DFT results

RbTaSI3Cl (P1) was studied in r2SCAN, where its mean clamped-ion dielectric constant equals 4.293 and its orientationally averaged refractive index in the long-wavelength limit equals 2.072. Within r2SCAN+rVV10, ordered ZnSn0.5Ge0.5O3 (R3, no. 146) is found to have an average volume per atom of 10.5 Å3/atom. CGe2Si2 (Imm2, no. 44) was studied in LDA, where its average volume per atom equals 16.2 Å3/atom. CaGeN (P4/nmm, no. 129) (+3% uniaxial strain along [001]) was studied in HSE06, where its average volume per atom equals 16.1 Å3/atom. ordered Ti0.5Zr0.5Se1.5Te0.5 (P3m1, no. 156) was studied in LDA, where its average volume per atom equals 22.4 Å3/atom. Gd3CoSn (Pm-3m, no. 221) was studied in PBEsol+DMFT, where its maximum long-time d-shell magnetic moment in the paramagnetic phase equals 0.000 μ_B, its largest unscreened (instantaneous) d-shell local moment equals 1.345 μ_B and its quasiparticle mass renormalization equals 1.030. Within PBEsol+DMFT, Sc6Co4NiPd (I4/mmm, no. 139) is found to have a maximum long-time d-shell magnetic moment in the paramagnetic phase of 0.342 μ_B, a largest unscreened (instantaneous) d-shell local moment of 1.447 μ_B and a quasiparticle mass renormalization of 1.510. CaAg4Zn2 (I4/mmm, no. 139) was studied in r2SCAN, where its average volume per atom equals 18.3 Å3/atom. Within HSE06, Cs2CuAuCl6 (I4/mmm) is found to have a mass per unit volume of 4.008 g/cm³, a mean nearest-neighbour (NN) spacing of 2.552 Å, an a-axis lattice constant of 7.441 Å and a c-axis lattice parameter of 11.06 Å. Within mBEEF, SnHfO3 (R3m, no. 160) (-4.5% biaxial strain in the (0001) plane, other dimensions held) is found to have a calculated minimum direct energy gap of 3.123 eV. Within BEEF-vdW, DyTi2Co2 (I4/mmm, no. 139) (remark: doubtful: the run may have ended in a false, metastable or unconverged electronic or spin state) is found to have a magnetic moment of 0.98 μB per atom. AgInSnO4 (I-4) was studied in r2SCAN (remark: without LO-TO splitting), where its top zone-centre optical mode equals 719 cm-1. Within GFN1-xTB (tight binding), InAlP2 (P-4m2) (remark: without LO-TO splitting) is found to have a top zone-centre optical mode of 377 cm-1. Within HSE06, TiMoN (Pmn21) is found to have an average volume per atom of 11.8 Å3/atom. Within LDA, gallium vanadate (GaVO4) (C2/m, no. 12) (on the lattice of AlVO4) is found to have a calculated bandgap of 2.20 eV. BaSrLaCa3 (I4/mmm, no. 139) was studied in r2SCAN, where its mean density of states in a window of roughly ±0.4 eV centred on EF equals 1.453 states/eV per atom, its highest phonon frequency at q = 0 for the cell used in the calculation equals 146.3 cm-1 and its enthalpy of mixing ΔH_mix from the P4/mmm end members BaSr2Ca3 and BaLa2Ca3 equals 25.53 meV atom⁻¹.